DFT results

- Bi$_{2}$Te (bismuth telluride) in P$\bar{3}$m1: r2SCAN+rVV10 volume 33.4 Å^3/atom
- SrCuAs (strontium copper arsenide) in P6$_{3}$/mmc: HSE06 magnetic moment per atom 0.00 μ_B/atom